First-principles data

compound & symmetry & system & functional & remark & result \\
\hline
tetragonal FeNa2GeS4 & I-42m, tetragonal & - & DFT (r2SCAN) & - & maximum local magnetic moment 3.35 Bohr magnetons; volume magnetization μ_0M 0.00 T; lowest energy among non-FM spin configurations, referenced to FM -4 meV per magnetic atom \\
tetragonal Cu8BaAs4 & I4/m, tetragonal & - & DFT (PBE) & - & ΔH_f -0.22 eV atom⁻¹ \\
orthorhombic TiAgO2F & Pnma, orthorhombic & - & DFT (r2SCAN) & - & volume per atom 11.5 Å3/atom \\
Mn4B3C & Amm2 & - & DFT (PBE) & - & maximum local magnetic moment 1.71 Bohr magnetons; volume magnetization μ_0M 0.00 T; absolute value of the spin polarization at E_F 0.0 %; lowest energy among non-FM spin configurations, referenced to FM -12 meV per magnetic atom \\
hexagonal ZnNi4Y & P-6m2, hexagonal & - & DFT (r2SCAN) & - & maximum local magnetic moment 0.08 Bohr magnetons; volume magnetization μ_0M 0.03 T; absolute value of the spin polarization at E_F 23 %; lowest energy among non-FM spin configurations, referenced to FM 0.0 meV per magnetic atom \\
rhombohedral ordered Hg2Br0.5Cl0.5 & R3m, rhombohedral & - & r2SCAN+D3 & - & ρ 9.32 g/cc; signed distance to the hull of all other phases (positive above) 15 meV atom⁻¹ \\
FePdCl6 & C2 & - & r2SCAN+U & - & net spin moment 0.00 μ_B/atom \\
orthorhombic ReMgB & Fddd, orthorhombic & - & DFT (r2SCAN) & - & ρ 9.02 g/cc; signed distance to the hull of all other phases (positive above) 287 meV atom⁻¹; atomization energy per atom 5.10 eV atom⁻¹; N(E_F) 0.53 per eV per atom \\
orthorhombic MnSe2H2 & Fdd2, orthorhombic & - & hybrid DFT (HSE06) & - & computed direct band gap 3.80 eV \\
trigonal Hf2LuKO6 & P-3m1, trigonal & - & DFT (PBE) & - & ΔH_f -3.09 eV atom⁻¹ \\
monoclinic Ba2BC3N3 & Cm, monoclinic & - & DFT (r2SCAN) & - & ρ 3.66 g/cc; signed distance to the hull of all other phases (positive above) 358 meV atom⁻¹; atomization energy per atom 5.74 eV atom⁻¹ \\
YB9 & P-3m1 & no spin & DFT (r2SCAN) & - & volume per atom 8.7 Å3/atom \\
trigonal CoTeCl & P3m1, trigonal & - & r2SCAN+rVV10 & - & net spin moment 0.00 μ_B/atom \\
monoclinic AlSrSbTe4 & P21/c, monoclinic & - & DFT (r2SCAN) & - & volume per atom 35.1 Å3/atom \\
tolovkite (IrSbS) & - & - & hybrid DFT (HSE06) & - & computed electronic band gap 2.15 eV \\
monoclinic ScBaLiSe3 & C2/m, monoclinic & - & vdW-DF3-opt2 & - & net spin moment 0.00 μ_B/atom \\
tetragonal NiV2P & I-4, tetragonal & - & DFT (PBE) & - & ΔH_f -0.59 eV atom⁻¹ \\
rhombohedral CoGeF6 & R-3, rhombohedral & - & DFT (r2SCAN) & - & net spin moment 0.00 μ_B/atom \\
CsLuZn3Se5 & R3m & - & DFT (r2SCAN) & - & clamped-ion permittivity ε_∞ computed with the r2SCAN functional 5.91 \\
tetragonal Nb2AcYO8 & I-4, tetragonal & - & DD-r2SCANH with spin-orbit coupling & - & energy by which the lowest direct gap exceeds the band gap with the DD-r2SCANH functional 0.17 eV \\
monoclinic ThP2O6F2 & P21/c, monoclinic & - & r2SCAN+rVV10 & - & ΔH_f -3.10 eV atom⁻¹ \\
hexagonal IrV2C & P63/mmc, hexagonal & - & DFT (r2SCAN) & - & net spin moment 0.00 μ_B/atom \\
K2CdNiF6 & Fm-3m & - & DFT (r2SCAN) & - & maximum local magnetic moment 1.71 Bohr magnetons; volume magnetization μ_0M 0.00 T; lowest energy among non-FM spin configurations, referenced to FM -6 meV per magnetic atom \\
rock-salt HoSe & Fm-3m & - & DFT (r2SCAN) & - & elastic shear modulus 36 GPa; Young's modulus E 95 GPa \\
cubic MgCaCs2F6 & Fm-3m, cubic & - & DFT (PBE) & - & volume per atom 17.1 Å3/atom \\
tetragonal CdLi2GeSe4 & I-4, tetragonal & - & HSEsol & - & volume per atom 24.2 Å3/atom \\
hexagonal VScSi & P-62m, hexagonal & - & DFT (r2SCAN) & - & net spin moment 0.00 μ_B/atom \\
orthorhombic Pd2TbGe & Pnma, orthorhombic & - & DFT (PBE) & 4f moments left out & net spin moment 0.00 μ_B/atom \\
orthorhombic Lu3K2CsO6 & Cmcm, orthorhombic & - & hybrid DFT (HSE06) & - & net spin moment 0.00 μ_B/atom \\
Li6Co3I14 & P2/m & - & r2SCAN+rVV10 & - & volume per atom 34.1 Å3/atom \\
LiNi2CuB2 & P6222 & - & DFT (PBEsol) & - & ΔH_f -0.30 eV atom⁻¹ \\
CsMnTiBr6 & P3m1 & - & r2SCAN+U+rVV10 & the magnetic order is undecided & maximum local magnetic moment 4.52 Bohr magnetons; volume magnetization μ_0M 0.00 T; lowest energy among non-FM spin configurations, referenced to FM -52 meV per magnetic atom \\